{"formula": "ceria (CeO₂)", "case": "(111) facet, 6.2 Å film", "measured": "CeO2 (Fm-3m): mean surface energy 1.16 J/m² (surface enthalpy, anhydrous surface, averaged over facets, calorimetry on nanoparticles)", "xc": "PBE+D3", "remark": "doubtful: it includes the strain energy of another functional's geometry", "γ_surf [J/m²]": 0.90}
{"formula": "NbW3Se2S2Te4", "sg": "Pm", "case": "I substituting for Te (site 2 of 4), 12.5% I", "xc": "PBE+D3(BJ)", "a-axis lattice constant [Å]": 5.862, "lattice parameter b [Å]": 3.386, "lattice parameter c [Å]": 13.05, "average bond length at the dopant site (3 nearest neighbors) [Å]": 2.745, "relative change in volume per atom [%]": -0.679}